crystal; symmetry; case; method; thermopower S with 1e+18 carriers/cm³ at 900 K [uV/K]; thermopower S with 1e+19 carriers/cm³ at 900 K [uV/K]; thermopower S with 1e+20 carriers/cm³ at 900 K [uV/K]; thermopower S with 1e+21 carriers/cm³ at 900 K [uV/K]
MgSnP2; I-42d; holes; HSE06 with spin–orbit coupling; 716; 518; 324; 149